DFT results

compound; symmetry; functional; formation energy [eV per atom]
MgInGaTe4; I-4; HSEsol; -0.59